Simulation summary

According to optB88-vdW//rev-vdW-DF2, CHC* dissociation into CH* and C* on Ru(0001) with 5.9 preadsorbed I atoms per nm² (A = 1.02 nm²) (remark: the same calculation in rev-vdW-DF2 missed its lab check on clean surfaces' barriers) has a forward activation barrier from the adsorbed reactant of 1.15 eV, an activation barrier for the back reaction starting from separately adsorbed products of 1.45 eV and a coverage-induced shift of the transition-state energy from its clean-surface value, both relative to the gas phase of 1.23 eV.